Formula & System & Functional & Remark & Yttrium-89 principal hyperfine coupling closest to zero [MHz] & Intermediate-magnitude principal component of A(⁸⁹Y) [MHz] & ⁸⁹Y principal hyperfine coupling constant (largest in magnitude) [MHz] \\
\hline
C-type yttria & substitutional F impurity at the O site (F_O), charge 0, spin 1/2, about C1 symmetry, nucleus: Y with 5 O at 2.21 to 2.37 Å and 1 F at 2.60 Å, with the most spin & HSE & hardly checked against measurements for such a metal; this charge is never the stable one; the orbital term is left out, and may be large; the isotropic part lacks core polarization & -63.6 & -65.3 & -73.3 \\